Calculated properties

formula & space group & case & method & remark & result \\
\hline
amorphous InGaZnO4 surface with an OH density of 6.9 nm⁻² & - & tricarbonyl(trimethylenemethane)ruthenium adsorbed, simulation cell cross-section 1.16 nm² & r²SCAN+rVV10 & one patch of a glass that a learned potential made; the slab has a lower form & nearest-neighbour distance from the molecule's O to surface H 2.30 Å; q_Bader of the adsorbed molecule -0.01 e \\
one Na atom on free-standing monolayer 1H-MoS2 with a 21.8° tilt boundary of pentagons and heptagons, with Mo-Mo bonds & - & - & RPBE on r²SCAN+rVV10 geometries & not checked against measurements & energy barrier for passing through the monolayer from the landing site 4.94 eV \\
Al3Ni & Pnma & 0.2 at.% excess Al & RPBE + transition-state theory with r²SCAN vibrations & the same calculation in r2SCAN missed its lab check on diffusion in compounds; leaves out a mechanism that could be faster; a lower path may exist & local Arrhenius slope −k_B ∂ln D/∂(1/T) at 300 °C for net-transport, non-tracer D of whole formula units along c 2.37 eV; common logarithm of the c-axis net-transport diffusivity (not the tracer value) of whole formula units in cm²/s at 100 °C -33.6; common logarithm of the c-axis net-transport diffusivity (not the tracer value) of whole formula units in cm²/s at 300 °C -22.5; common logarithm of the c-axis net-transport diffusivity (not the tracer value) of whole formula units in cm²/s at 400 °C -19.4 \\
polar orthorhombic (Pca21) HfO2 with Al on 6.25% of the cation sites and compensating vacancies on 1.56% of the O sites & - & ε_xx = ε_yy = -2% referred to the polar phase's (001) plane, this phase's own lowest-energy orientation, one SQS realization, Hf30Al2O63 & DFT (r2SCAN) & not checked against measurements & shortest lattice parameter of the pseudocubic cell 4.910 Å; intermediate pseudocubic lattice constant 5.139 Å; longest pseudocubic lattice parameter 5.260 Å \\
Ti2AlC & P63/mmc & interstitial O, most stable site, O next to 3 Al and 2 Ti, O taken from H2O with release of H2 & DFT (r2SCAN) & not checked against measurements & solution energy without ZPE correction -1.55 eV; ZPE-corrected solution energy -1.78 eV \\
monoclinic hafnium oxide & P21/c & Te at the O position, 3-coordinate O site, mean O–Hf bond length 2.08 Å, spin-only moments 0 μB (charge +2) and 1 μB (charge +1) & DD-r²SCAN & it has rearranged away from the named sites; a lower electronic state was found; one charge is never the lowest (negative U); such values missed their lab check & classical (Franck-Condon) emission energy for radiative electron capture at charge +2 1.27 eV; vertical optical transition energy for electron ionization at q = +1 4.84 eV \\
gallium nitride & P63mc & screw-type threading dislocation, b = [0001], line direction [0001], lowest-energy core found, dislocation dipole with 18 Å core separation & HSE06 on r²SCAN geometries & this method missed its lab check & topmost filled level measured from the top of the bulk valence band, at a bulk gap of 3.21 eV 1.11 eV; LUMO energy above the bulk valence-band edge, with a bulk bandgap of 3.21 eV 3.06 eV \\
bare Rh(111) slab & - & H2 adsorbed, simulation cell cross-section 0.99 nm² & r²SCAN+rVV10 & r2SCAN+rVV10's magnetism here may be an artefact; the adsorbed molecule has a nearly broken bond & ΔE_ads for the molecularly adsorbed state (negative = stable) -0.64 eV \\
gaseous TeF5 & - & name: tellurium pentafluoride & PBE0-D3(BJ)//ωB97X-D3(BJ) & this method's mean absolute error is over its lab check's limit & adiabatic electron affinity 5.14 eV \\
Ir(111) (clean surface) & - & C atom (bonded to 3 F and C) of intact adsorbed CF3COOH, at a coverage of 0.98/nm² & r²SCAN+rVV10 & - & shortest C–F bond length 1.34 Å; maximum C–F bond length 1.35 Å; C-C bond distance 1.54 Å; height above the topmost non-hydrogen atom of the adsorbate-free surface 3.2 Å \\
CH4 adsorbed on NiAl(110) exposing both Al and Ni atoms & - & - & detailed balance with unit sticking on rev-vdW-DF2 & this method missed its lab check on binding energies & log10 of the rate constant for desorption in s⁻¹ at 200 °C 11.7; log10 of the rate constant for desorption in s⁻¹ at 300 °C 11.7; log10 of the rate constant for desorption in s⁻¹ at 400 °C 11.7 \\
4H-SiC & P63mc & interstitial C next to interstitial C, 4H polytype, charge +1, spin 1/2, about Cs symmetry & r²SCAN on HSE06 geometries & - & total spin population on the C atoms 0.78 electrons; total spin population on the Si atoms 0.22 electrons \\
tantalum arsenide & I41md & isolated 1.12 nm thick (112) slab, thickness: 10 atomic layers, surfaces: nonequivalent, top termination: Ta & PBEsol on rescaled r²SCAN geometries & functionals differ widely on its moments & density of states at the Fermi level 0.656 states/(eV atom) \\
gas-phase dissociative electron attachment e⁻ + ScCp3 → ScCp2⁻ + Cp & - & - & B2GP-PLYP-D3(BJ)//ωB97X-D3(BJ) & not checked against measurements; a ground state's spin is unsure & thermochemical onset at 0 K 3.35 eV \\
amorphous SiO2 with 4.1 OH per nm² & - & In atom (bonded to 3 O of the surface) of the adsorbed product of the step O-H* + (O)2InMe* → (O)3In* + CH4 (earlier: InMe3 binds at O-H and loses Me as CH4, then the grafted group loses Me as CH4 to another O-H), coverage 0.69 per nm² & HSE06 ΔSCF on r²SCAN+rVV10 geometries & not checked against measurements; one small patch, and a learned potential made the glass; the surface is metastable, as it has a lower form; the product may have lower forms & In 3d5/2 chemical shift with respect to In bonded to 3 C in trimethylindium (TMI) vapor 1.92 eV \\
NEt3 adsorbed on Ru(0001), with a full layer of H in fcc hollows & - & intact molecule, surface coverage 0.99 nm^-2 & r²SCAN+rVV10 & at best metastable, as a reacted form is lower in r2SCAN+rVV10 & Q_Bader(adsorbate), net 0.06 e; Δφ upon adsorption -0.71 eV \\